Calculated properties

At the RPBE//rev-vdW-DF2 level, the elementary step CH3NH2* → CH3* + NH2* on CoSi2(110) with mixed Co/Si termination shows a forward barrier E_a,fwd, referenced to the adsorbed reactant of 2.10 eV and a transition-state energy referenced to the vapor-phase reactant of 1.45 eV.

At the r2SCAN+rVV10//rev-vdW-DF2 level, CH3* → CH2* + H* on CH3-precovered Mo(110) (7.1 CH3/nm²) (slab area 1.12 × 10⁻¹⁴ cm² per cell) (remark: the same calculation in rev-vdW-DF2 missed its lab check on clean surfaces' barriers) shows a forward barrier E_a,fwd, referenced to the adsorbed reactant of 0.62 eV and a ΔΔE_TS (covered − clean, each vs. gas phase) of 0.78 eV.

At the rev-vdW-DF2 level, the reaction tmeda* → CH3N(CH2)CH2CH2N(CH3)CH3* + H* on Al/Ni-terminated NiAl(110) (tmeda: tetramethylethylenediamine) (remark: this method missed its lab check) shows a forward barrier E_a,fwd, referenced to the adsorbed reactant of 1.27 eV and a transition-state energy referenced to the vapor-phase reactant of -0.18 eV.

At the RPBE//rev-vdW-DF2 level, the reaction Ti(N(CH3)2)4* → Ti(CH3NCH2)(N(CH3)2)3* + H* on Al-terminated Al3Ti(110) (remark: the barrier may be too low, as DFT didn't follow the whole path; the reactant is unbound in this method, so this means little) shows a forward barrier E_a,fwd, referenced to the adsorbed reactant of 1.23 eV.